| compound | symmetry | theory | result | experiment |
|---|---|---|---|---|
| ZnBe3Te4 | P-43m | r²SCAN | wavenumber of the most intense Raman band 420 1/cm; percentage contribution of the strongest mode to the total integrated Raman intensity 32; scattering efficiency of the strongest Raman line 400 ×10⁻⁹ per cm per sr; Raman scattering efficiency dS/dΩ summed over all modes 1200 ×10⁻⁹ per cm per sr; directionally averaged high-frequency permittivity 7.11 | - |
| AuAl5Te8 | P-42m | r2SCAN+rVV10 and r2SCAN | wavenumber of the most intense Raman band 108 1/cm; percentage contribution of the strongest mode to the total integrated Raman intensity 42; scattering efficiency of the strongest Raman line 5500 ×10⁻⁹ per cm per sr; Raman scattering efficiency dS/dΩ summed over all modes 13000 ×10⁻⁹ per cm per sr; directionally averaged high-frequency permittivity 8.04 | - |
| keatite (SiO2) | - | r²SCAN | wavenumber of the most intense Raman band 112 1/cm; percentage contribution of the strongest mode to the total integrated Raman intensity 27; scattering efficiency of the strongest Raman line 16 ×10⁻⁹ per cm per sr; Raman scattering efficiency dS/dΩ summed over all modes 60 ×10⁻⁹ per cm per sr; directionally averaged high-frequency permittivity 2.27 | SiO2 (amorphous): electronic permittivity = 2.1 |
| TlCdCl3 | Pnma | r2SCAN+rVV10 and r2SCAN | wavenumber of the most intense Raman band 240 1/cm; percentage contribution of the strongest mode to the total integrated Raman intensity 23; scattering efficiency of the strongest Raman line 140 ×10⁻⁹ per cm per sr; Raman scattering efficiency dS/dΩ summed over all modes 600 ×10⁻⁹ per cm per sr; directionally averaged high-frequency permittivity 3.93 | - |
| Tl3NbSe4 | I-43m | r2SCAN+rVV10 and r2SCAN | wavenumber of the most intense Raman band 92 1/cm; percentage contribution of the strongest mode to the total integrated Raman intensity 81; scattering efficiency of the strongest Raman line 14000 ×10⁻⁹ per cm per sr; Raman scattering efficiency dS/dΩ summed over all modes 18000 ×10⁻⁹ per cm per sr; directionally averaged high-frequency permittivity 7.67 | - |
| Ca2HoTaO6 | P21/c | r²SCAN | wavenumber of the most intense Raman band 794 1/cm; percentage contribution of the strongest mode to the total integrated Raman intensity 21; scattering efficiency of the strongest Raman line 58 ×10⁻⁹ per cm per sr; Raman scattering efficiency dS/dΩ summed over all modes 280 ×10⁻⁹ per cm per sr; directionally averaged high-frequency permittivity 4.08 | - |
| CaP | P-6m2 | r²SCAN | wavenumber of the most intense Raman band 332 1/cm; percentage contribution of the strongest mode to the total integrated Raman intensity 97; scattering efficiency of the strongest Raman line 33000 ×10⁻⁹ per cm per sr; Raman scattering efficiency dS/dΩ summed over all modes 34000 ×10⁻⁹ per cm per sr; directionally averaged high-frequency permittivity 7.53 | - |
| BaAl(BO3)F2 | P-62c | r²SCAN | wavenumber of the most intense Raman band 471 1/cm; percentage contribution of the strongest mode to the total integrated Raman intensity 34; scattering efficiency of the strongest Raman line 21 ×10⁻⁹ per cm per sr; Raman scattering efficiency dS/dΩ summed over all modes 60 ×10⁻⁹ per cm per sr; directionally averaged high-frequency permittivity 2.67 | - |
| MoSe2 | P-6m2 | r2SCAN+rVV10 and r2SCAN | wavenumber of the most intense Raman band 247 1/cm; percentage contribution of the strongest mode to the total integrated Raman intensity 72; scattering efficiency of the strongest Raman line 2700 ×10⁻⁹ per cm per sr; Raman scattering efficiency dS/dΩ summed over all modes 3700 ×10⁻⁹ per cm per sr; directionally averaged high-frequency permittivity 12.28 | MoSe2 (2H, P63/mmc): electronic permittivity = 17.1 (in the basal plane, infrared reflectivity) |
| Na5Er4Si4O16F | I-4 | r²SCAN | wavenumber of the most intense Raman band 865 1/cm; percentage contribution of the strongest mode to the total integrated Raman intensity 29; scattering efficiency of the strongest Raman line 29 ×10⁻⁹ per cm per sr; Raman scattering efficiency dS/dΩ summed over all modes 100 ×10⁻⁹ per cm per sr; directionally averaged high-frequency permittivity 2.95 | - |
| CaAgScF6 | P42nm | r²SCAN | wavenumber of the most intense Raman band 515 1/cm; percentage contribution of the strongest mode to the total integrated Raman intensity 26; scattering efficiency of the strongest Raman line 13 ×10⁻⁹ per cm per sr; Raman scattering efficiency dS/dΩ summed over all modes 52 ×10⁻⁹ per cm per sr; directionally averaged high-frequency permittivity 2.31 | - |
| MgAgAs-type ErNiSb | - | r²SCAN | wavenumber of the most intense Raman band 180 1/cm; percentage contribution of the strongest mode to the total integrated Raman intensity 85; scattering efficiency of the strongest Raman line 9600 ×10⁻⁹ per cm per sr; Raman scattering efficiency dS/dΩ summed over all modes 11000 ×10⁻⁹ per cm per sr; directionally averaged high-frequency permittivity 16.60 | - |
| ZnIn2Te4 | I-42m | r2SCAN+rVV10 and r2SCAN | wavenumber of the most intense Raman band 99 1/cm; percentage contribution of the strongest mode to the total integrated Raman intensity 45; scattering efficiency of the strongest Raman line 9100 ×10⁻⁹ per cm per sr; Raman scattering efficiency dS/dΩ summed over all modes 20000 ×10⁻⁹ per cm per sr; directionally averaged high-frequency permittivity 8.76 | - |
| Ag3VTe4 | P-43m | r2SCAN+rVV10 and r2SCAN | wavenumber of the most intense Raman band 147 1/cm; percentage contribution of the strongest mode to the total integrated Raman intensity 50; scattering efficiency of the strongest Raman line 10000 ×10⁻⁹ per cm per sr; Raman scattering efficiency dS/dΩ summed over all modes 20000 ×10⁻⁹ per cm per sr; directionally averaged high-frequency permittivity 8.23 | - |
| wurtzite GaP | - | r²SCAN | wavenumber of the most intense Raman band 358 1/cm; percentage contribution of the strongest mode to the total integrated Raman intensity 45; scattering efficiency of the strongest Raman line 150 ×10⁻⁹ per cm per sr; Raman scattering efficiency dS/dΩ summed over all modes 330 ×10⁻⁹ per cm per sr; directionally averaged high-frequency permittivity 9.19 | GaP (zincblende, F-43m): electronic permittivity = 9 (298 K) |
| KNiPS4 | P42/mnm | r2SCAN+rVV10 and r2SCAN | wavenumber of the most intense Raman band 435 1/cm; percentage contribution of the strongest mode to the total integrated Raman intensity 39; scattering efficiency of the strongest Raman line 400 ×10⁻⁹ per cm per sr; Raman scattering efficiency dS/dΩ summed over all modes 1000 ×10⁻⁹ per cm per sr; directionally averaged high-frequency permittivity 4.20 | - |
| Cu2AuPS4 | I-42m | r²SCAN | wavenumber of the most intense Raman band 368 1/cm; percentage contribution of the strongest mode to the total integrated Raman intensity 48; scattering efficiency of the strongest Raman line 24000 ×10⁻⁹ per cm per sr; Raman scattering efficiency dS/dΩ summed over all modes 49000 ×10⁻⁹ per cm per sr; directionally averaged high-frequency permittivity 9.71 | - |
| cubic Laves phase SrRh2 | - | r²SCAN | wavenumber of the most intense Raman band 153 1/cm | - |
| K2ZnSi2O6 | C222_1 | r²SCAN | wavenumber of the most intense Raman band 407 1/cm; percentage contribution of the strongest mode to the total integrated Raman intensity 23; scattering efficiency of the strongest Raman line 21 ×10⁻⁹ per cm per sr; Raman scattering efficiency dS/dΩ summed over all modes 91 ×10⁻⁹ per cm per sr; directionally averaged high-frequency permittivity 2.55 | - |
| HfAuIn | F-43m | r²SCAN | wavenumber of the most intense Raman band 138 1/cm; percentage contribution of the strongest mode to the total integrated Raman intensity 99; scattering efficiency of the strongest Raman line 11000 ×10⁻⁹ per cm per sr; Raman scattering efficiency dS/dΩ summed over all modes 11000 ×10⁻⁹ per cm per sr; directionally averaged high-frequency permittivity 18.83 | - |
| Ag3PS4 | P-43n | r²SCAN | wavenumber of the most intense Raman band 406 1/cm; percentage contribution of the strongest mode to the total integrated Raman intensity 44; scattering efficiency of the strongest Raman line 3100 ×10⁻⁹ per cm per sr; Raman scattering efficiency dS/dΩ summed over all modes 7100 ×10⁻⁹ per cm per sr; directionally averaged high-frequency permittivity 6.69 | - |
| BaAg2SiS4 | I222 | r²SCAN | wavenumber of the most intense Raman band 392 1/cm; percentage contribution of the strongest mode to the total integrated Raman intensity 32; scattering efficiency of the strongest Raman line 600 ×10⁻⁹ per cm per sr; Raman scattering efficiency dS/dΩ summed over all modes 1900 ×10⁻⁹ per cm per sr; directionally averaged high-frequency permittivity 5.62 | - |
| Ag2ZnScF7 | Imm2 | r²SCAN | wavenumber of the most intense Raman band 78 1/cm; percentage contribution of the strongest mode to the total integrated Raman intensity 18; scattering efficiency of the strongest Raman line 13 ×10⁻⁹ per cm per sr; Raman scattering efficiency dS/dΩ summed over all modes 76 ×10⁻⁹ per cm per sr; directionally averaged high-frequency permittivity 2.60 | - |
| LiC3O3N3H3Cl | R3m | r2SCAN+rVV10 and r2SCAN | wavenumber of the most intense Raman band 117 1/cm; percentage contribution of the strongest mode to the total integrated Raman intensity 31; scattering efficiency of the strongest Raman line 150 ×10⁻⁹ per cm per sr; Raman scattering efficiency dS/dΩ summed over all modes 490 ×10⁻⁹ per cm per sr; directionally averaged high-frequency permittivity 2.57 | - |